Computed values

At the PBE level, a (11-20)-oriented hexagonal ordered Si0.5Ge0.5 surface (P-6m2, no. 187) (hydrogen-terminated film, 7.8 Å thick) (remark: doubtful: it includes the strain energy of another functional's geometry) shows a surface energy referenced to the bulk and molecular H2 of 0.247 J m-2.